{"formula": "Mn₅Ge₄O₁₈", "sg": "P-42₁m", "xc": "DFT-r2SCAN", "calculated band-gap energy [eV]": 0.6}
{"formula": "Mo₃OS₅", "sg": "Cm", "xc": "DFT-r2SCAN", "ΔEf [eV/atom]": -1.1}
{"formula": "W₂NiOsB₂", "sg": "Pmn2₁", "xc": "DFT-r2SCAN", "G [GPa]": 121, "modulus of elasticity [GPa]": 325}
{"formula": "spinel ZnGa₂O₄(110) surface", "xc": "DFT-r2SCAN", "surface energy σ [J/m2]": 1.7}